crystal, space group, theory, density ρ [g/cc], ⟨dNN⟩ [Å], a-axis length [Å], length of lattice vector c [Å], mean C-site bond distance (CN = 4) [Å]
CGe8Si3, P3m1, r2SCAN meta-GGA, 4.644, 2.311, 3.831, 19.05, 2.209